Compound & Symmetry & Case & Theory & Result \\
\hline
zinc blende ZnSe & #216 & substitutional hafnium on the zinc site & DD-RSH-CAM & photoluminescence linewidth at 300 K for recombination of a valence-band hole with the defect in charge state +1 0.32 eV \\
beta-GaS & - & substitutional bromine on the sulfur site & r²SCAN+rVV10 with HSE06 band edges & ZPL (h⁺ capture at q = 0) 1.65 eV; Franck–Condon relaxation energy on hole trapping by the 0 charge state 0.64 eV; avg. phonon energy (h⁺ capture at q = 0) 21 meV; lower limit of the Huang-Rhys parameter for hole capture at q = 0 30.4; classical nonradiative hole-trapping barrier (defect charge 0 before capture) 0.40 eV; emission peak energy for radiative hole capture in charge state 0 1.01 eV \\
ZnGa2Se4 & #111 & gallium antisite on the zinc site & HSE06 & (0/+) defect level above the top of the valence band 2.15 eV; (0/+) defect level below the bottom of the conduction band 0.02 eV \\
CuMgInTe3 & Cm & Zn on Cu's site & HSE06 & (0/+) defect level above the top of the valence band 1.40 eV; (0/+) defect level below the bottom of the conduction band 0.02 eV \\